DFT results

PBEsol predicts that Pb₂CdS₂Se in #8 has a mean electron effective mass of 0.23 electron masses.
LDA predicts that BiScSb₂S₆ in #160 has a mean electron effective mass of 0.31 electron masses.